Computed values

| Crystal | Symmetry | Case | Functional | Density of states within about 0.4 eV of the Fermi level [states/eV per atom] |
|---|---|---|---|---|
| Zn2CuNiPt2Ti2 | P-4m2, No. 115 | neutral Ni vacancy, 32-atom supercell | PBEsol | 0.713 |
| MoW2TaGe8 | Pm, No. 6 | neutral Ge vacancy (site 2 of 8), 24-atom supercell | AM05 | 0.391 |